First-principles data

We ran r²SCAN on HfZrGe₂O₈ [I4̄, No. 82] (remark: doubtful: it includes the strain energy of another functional's geometry) and found that its ΔE_f is -2.86 eV atom⁻¹.
When KRb₃Se₂Br₆Cl₆ [R3m, No. 160] is calculated with PBE+D3(BJ), the ΔE_f is -1.22 eV atom⁻¹.
We ran GGA-PBEsol on Si₂GeO₆ [C2, No. 5] and found that its ΔE_f is -2.48 eV atom⁻¹.
We ran WC on ordered Sn₀.₂Si₀.₃Ge₀.₅ [Cm, No. 8] (remark: doubtful: it includes the strain energy of another functional's geometry) and found that its ΔE_f is 0.05 eV atom⁻¹.
When a sheet of BiSbTe3 [P2/m] (1 layer) is calculated with PBE+D3(BJ), the ΔE_f is -0.09 eV atom⁻¹.
When Sc₂AlN₃ [Cmc2₁, No. 36] is calculated with GGA-PBEsol, the ΔE_f is -1.72 eV atom⁻¹.
We ran GGA-PBEsol on W₂CrMoO₁₂ [Imm2, No. 44] and found that its ΔE_f is -1.94 eV atom⁻¹.
When Li₂LuCl₅ [I4/m, No. 87] is calculated with PET-MAD-S 1.6 (machine-learned potential), the ΔE_f is -2.27 eV atom⁻¹.
When NiCuAl [P3m1, No. 156] is calculated with PET-OMat-S (machine-learned potential), the ΔE_f is -0.15 eV atom⁻¹.
When PbZnS₂ [Cm, No. 8] is calculated with PET-OMAD-S (machine-learned potential), the ΔE_f is -0.48 eV atom⁻¹.
We ran r²SCAN on ordered TiSi₀.₅Ge₀.₅ [C2/m, No. 12] and found that its ΔE_f is -0.50 eV atom⁻¹.
When La₈O₄SeS₇ [Pm, No. 6] is calculated with SevenNet-l3i5 (machine-learned potential), the ΔE_f is -2.68 eV atom⁻¹.